First-principles data

A neutral Cu-on-Ir antisite in rhombohedral CuIr2MgSc4 [R-3m] (calculated in a cell of 32 atoms) was studied in r2SCAN+SOC, where its average DOS within approximately ±0.4 eV of the Fermi level equals 0.610 states/eV per atom.
tetragonal CrNiPt2 [P4/mmm] was studied in r2SCAN+SOC, where its average DOS within approximately ±0.4 eV of the Fermi level equals 0.969 states/eV per atom, its largest local magnetic moment (spin contribution) equals 3.108 Bohr magnetons and its maximum absolute local orbital moment equals 0.045 Bohr magnetons.
Within HISS, Lu on the Ti site (11-fold site) in hexagonal SnTi2 [P63/mmc] (1/24 substitution) (remark: doubtful: the cell isn't fully relaxed) is found to have an average DOS within approximately ±0.4 eV of the Fermi level of 0.382 states/eV per atom.
Au substituting for Pd (site 2 of 3) in La2Pd4AgSi3 [P-4m2] (1 in 16) was studied in DFT-HSE06, where its average DOS within approximately ±0.4 eV of the Fermi level equals 0.424 states/eV per atom.
Cd on the Pd site in orthorhombic AuGa2PdSr [Cmme] (1/6 substitution) was studied in DFT-HSE06, where its average DOS within approximately ±0.4 eV of the Fermi level equals 0.411 states/eV per atom.
monoclinic ordered Y3Ag2Al0.5Ga0.5 [C2/m] was studied in vdW-DF3-opt2, where its average DOS within approximately ±0.4 eV of the Fermi level equals 0.882 states/eV per atom.
Within DFT-r2SCAN, a neutral In-on-Al antisite (next to 10 Al and 2 In) in tetragonal Al8In [I4/mmm] (calculated in a cell of 27 atoms) (remark: doubtful) is found to have an average DOS within approximately ±0.4 eV of the Fermi level of 0.417 states/eV per atom.
Within r2SCAN+rVV10, Sb substituting for Sn (6-fold site) in LaRuSn3 [I4mm] (1 in 15) is found to have an average DOS within approximately ±0.4 eV of the Fermi level of 0.401 states/eV per atom.
A neutral Ti vacancy (next to 3 C and 2 N) in monoclinic C3N4Ti8 [C2/m] (calculated in a cell of 30 atoms) was studied in HISS, where its average DOS within approximately ±0.4 eV of the Fermi level equals 0.210 states/eV per atom.
Within DFT-HSE06, a neutral Si vacancy (site 5 of 7) in monoclinic GeSi7Ti3W [P2] (calculated in a cell of 36 atoms) is found to have an average DOS within approximately ±0.4 eV of the Fermi level of 0.281 states/eV per atom.
Within r2SCAN+D3(BJ), a neutral interstitial N atom in trigonal C2P2TiV3 [P3m1] (calculated in a cell of 32 atoms) is found to have an average DOS within approximately ±0.4 eV of the Fermi level of 0.413 states/eV per atom.
Within LAK, CaRhIrSn2 [P4/nmm] is found to have an average DOS within approximately ±0.4 eV of the Fermi level of 0.484 states/eV per atom.
L12 Ni3Ge [Pm-3m] was studied in WC, where its average DOS within approximately ±0.4 eV of the Fermi level equals 0.686 states/eV per atom.
A neutral interstitial Kr atom in rhombohedral ordered Ba0.5Ca0.5 [R-3m] (calculated in a cell of 32 atoms) was studied in DFT-r2SCAN, where its average DOS within approximately ±0.4 eV of the Fermi level equals 1.350 states/eV per atom.
A neutral Mg vacancy in D019 Mg3Y (calculated in a cell of 24 atoms) was studied in DFT-HSE06, where its average DOS within approximately ±0.4 eV of the Fermi level equals 0.650 states/eV per atom.
trigonal Co2Ga3RuSc3 [P31m] was studied in DFT-PBEsol, where its average DOS within approximately ±0.4 eV of the Fermi level equals 0.808 states/eV per atom, its DOS spin polarization near EF equals -2.23 % and its largest local magnetic moment (spin contribution) equals 0.181 Bohr magnetons.